First-principles data

- InGaZnO4 in a low-density amorphous state at 5.53 g/cm³, O atom (neighbours Zn at 1.97 Å (which has 4 O), In at 2.02 Å (5 O), In at 2.11 Å (5 O); H at 1.98 Å; 1.98 Å from the defect) with the most spin in its sphere at interstitial H (charge 0; as H on metal; nearest metals In at 2.1 Å, In at 2.7 Å, In at 2.8 Å, Zn at 3.0 Å and In at 3.4 Å): LAK on r2SCAN geometries (remark: a learned potential made the glass; this form is never the stable one in HSE06) isotropic hyperfine interaction constant of the ¹⁷O nucleus -80.0 MHz, principal ¹⁷O HFCC (smallest in magnitude) -29.0 MHz, ¹⁷O hyperfine tensor eigenvalue of second-largest magnitude -29.0 MHz, largest-magnitude principal component of the oxygen-17 hyperfine interaction -183 MHz